First-principles data

compound & space group & system & method & result \\
\hline
ZrCoAs & P4/nmm & fixed ZrIrAs cell & r²SCAN & average nearest-neighbour interatomic distance 2.692 Å; mean Co-site bond distance (CN = 8) 2.703 Å \\
Na$_2$HPSe$_4$ & P1 & fixed Cu$_2$HPSe$_4$ cell & r²SCAN & average nearest-neighbour interatomic distance 2.085 Å; mean Na-site bond distance (CN = 4) 2.695 Å \\
PbGe$_3$ & P3m1 & fixed SnGe$_3$ cell & r²SCAN & average nearest-neighbour interatomic distance 2.509 Å; mean Pb-site bond distance (CN = 4) 2.819 Å \\
Sr$_2$Pd$_3$CuBi$_4$ & P$\bar{4}$m2 & uniaxially strained by -2.4% along [100], zero transverse strain & r²SCAN & average nearest-neighbour interatomic distance 2.876 Å; min. Pd–1NN distance 2.687 Å; distance from palladium to the furthest atom in its first coordination sphere 2.787 Å \\
Co$_2$Ir$_3$Al$_4$ & Pmmm & fixed Co$_2$Cu$_3$Al$_4$ cell & GGA-PBEsol & average nearest-neighbour interatomic distance 2.403 Å; mean Ir-site bond distance (CN = 10) 2.482 Å \\
MgLi$_2$SiS$_4$ & I$\bar{4}$2m & fixed MgLi$_2$SiSe$_4$ cell & HSE & average nearest-neighbour interatomic distance 2.328 Å; mean S-site bond distance (CN = 4) 2.488 Å \\
Ca$_2$AuCu$_4$As$_3$ & P$\bar{4}$m2 & +2.4% biaxial strain in (001), no Poisson relaxation & r²SCAN & average nearest-neighbour interatomic distance 2.602 Å; min. Cu–1NN distance 2.362 Å; distance from copper to the furthest atom in its first coordination sphere 2.553 Å \\
Ti$_4$CrPt$_3$ & P4/mmm & fixed Ti$_4$CrNi$_3$ cell & GGA-PBEsol & average nearest-neighbour interatomic distance 2.561 Å; mean Pt-site bond distance (CN = 8) 2.609 Å \\
Hf$_3$O$_5$ & C2/c & fixed Ti$_3$O$_5$ cell & r²SCAN & average nearest-neighbour interatomic distance 1.975 Å; mean Hf-site bond distance (CN = 6) 2.056 Å \\
MnCu$_2$ & Pnma & fixed MnPt$_2$ cell & GGA-PBEsol & average nearest-neighbour interatomic distance 2.700 Å; mean Cu-site bond distance (CN = 12) 2.725 Å \\
BeAg2SnSe4 & I-42m & +2% biaxial strain in the (001) plane, other dimensions held & r²SCAN & average nearest-neighbour interatomic distance 2.434 Å; min. Sn–1NN distance 2.601 Å; distance from tin to the furthest atom in its first coordination sphere 2.601 Å \\
Pb$_3$Mg$_3$SSe$_5$ & P3m1 & shear strain of +4.5% between the [0001] and [1$\bar{1}$00] directions & HSE & average nearest-neighbour interatomic distance 2.774 Å; min. Pb–1NN distance 2.921 Å; distance from lead to the furthest atom in its first coordination sphere 3.092 Å \\
WNiCoCu & F-43m & on the lattice of WRhCoCu & GGA-PBEsol & average nearest-neighbour interatomic distance 2.549 Å; mean Ni-site bond distance (CN = 8) 2.549 Å \\
Fe$_5$Co$_4$Ni & P4/m & shear strain of +3% between the [100] and [001] directions & GGA-PBEsol & average nearest-neighbour interatomic distance 2.387 Å; min. Co–1NN distance 2.381 Å; distance from cobalt to the furthest atom in its first coordination sphere 2.461 Å \\
HfSnPtS$_6$ & P3m1 & fixed HfSnPtSe$_6$ cell & r2SCAN+D3(BJ) & average nearest-neighbour interatomic distance 2.538 Å; mean S-site bond distance (CN = 3) 2.538 Å \\
CmS2 & P21/m & +1.6% uniaxial strain along [001], other dimensions held & GGA-PBEsol & average nearest-neighbour interatomic distance 2.791 Å; smallest first-neighbor distance d$_{min}$ of curium 2.824 Å; maximum distance from Cm to its first-shell neighbors 2.918 Å \\
La2Hf2SiO9 & C2/m & on the lattice of La2Ti2SiO9 & r²SCAN & average nearest-neighbour interatomic distance 1.894 Å; mean Hf-site bond distance (CN = 6) 2.027 Å \\
ordered VTiS$_{2.5}$Se$_{1.5}$ & Pm & fixed V$_2$Sn$_2$S$_5$Se$_3$ cell & rev-vdW-DF2 & average nearest-neighbour interatomic distance 2.410 Å; mean Ti-site bond distance (CN = 6) 2.525 Å \\
LaIr$_2$Zn$_2$ & I4/mmm & shear strain of +1.8% between the [100] and [001] directions & r²SCAN & average nearest-neighbour interatomic distance 2.609 Å; min. Ir–1NN distance 2.484 Å; distance from iridium to the furthest atom in its first coordination sphere 2.494 Å \\
SrAgAl & P-62m & on the lattice of SrAgIn & r²SCAN & average nearest-neighbour interatomic distance 3.053 Å; mean Al-site bond distance (CN = 12) 3.318 Å \\
Ca$_3$RuFe$_2$O$_9$ & P4/mmm & fixed Sr$_3$RuFe$_2$O$_9$ cell & GGA-PBEsol & average nearest-neighbour interatomic distance 2.044 Å; mean Ca-site bond distance (CN = 12) 2.723 Å \\
beta-WP$_2$ & - & shear strain of +4.5% between the [001] and [100] directions & r²SCAN & average nearest-neighbour interatomic distance 2.252 Å; min. P–1NN distance 2.152 Å; distance from phosphorus to the furthest atom in its first coordination sphere 2.152 Å \\
ZrSi & Cmmm & on the lattice of NbSi & r²SCAN & average nearest-neighbour interatomic distance 2.590 Å; mean Zr-site bond distance (CN = 12) 2.845 Å \\
Ti2Co3Ir & R-3m & +3.38% shear strain between [11-20] and [0001] & r²SCAN & average nearest-neighbour interatomic distance 2.478 Å; min. Ti–1NN distance 2.717 Å; distance from titanium to the furthest atom in its first coordination sphere 2.948 Å \\
Co$_7$Al & Fm$\bar{3}$m & +2.25% biaxial strain in (001), no Poisson relaxation & GGA-PBEsol & average nearest-neighbour interatomic distance 2.493 Å; min. Al–1NN distance 2.493 Å; distance from aluminum to the furthest atom in its first coordination sphere 2.521 Å \\
Ce2Pt4ZnSn3 & P-4m2 & -2.25% biaxial strain in the (110) plane, other dimensions held & GGA-PBEsol & average nearest-neighbour interatomic distance 2.690 Å; min. Sn–1NN distance 2.501 Å; distance from tin to the furthest atom in its first coordination sphere 2.599 Å \\
Ti$_3$Se$_4$ & C2/m & shear strain of +3.6% between the [010] and [001] directions & GGA-PBEsol & average nearest-neighbour interatomic distance 2.536 Å; min. Se–1NN distance 2.515 Å; distance from selenium to the furthest atom in its first coordination sphere 2.717 Å \\
Hf$_4$AuGeC$_2$ & P$\bar{6}$m2 & +3% biaxial strain in (0001), no Poisson relaxation & r²SCAN & average nearest-neighbour interatomic distance 2.472 Å; min. C–1NN distance 2.309 Å; distance from carbon to the furthest atom in its first coordination sphere 2.344 Å \\
KNaPuCl$_6$ & Cm & +3% biaxial strain in (001), no Poisson relaxation & GGA-PBEsol & average nearest-neighbour interatomic distance 2.655 Å; min. K–1NN distance 3.021 Å; distance from potassium to the furthest atom in its first coordination sphere 3.195 Å \\
BaSrMgGa$_2$Sb$_4$ & Cm & fixed BaSrMgGa$_2$As$_4$ cell & r²SCAN & average nearest-neighbour interatomic distance 2.785 Å; average first-shell bond length around the Sb site 2.692 Å \\
Ca$_2$ScAg$_4$Ge$_3$ & P$\bar{4}$m2 & fixed Ca$_2$ScPd$_4$Ge$_3$ cell & r²SCAN & average nearest-neighbour interatomic distance 2.624 Å; average first-shell bond length around the Ag site 2.578 Å \\
Zr5Mn4Ru & P4/mmm & on the lattice of Nb5Mn4Ru & GGA-PBEsol & average nearest-neighbour interatomic distance 2.631 Å; average first-shell bond length around the Zr site 2.740 Å \\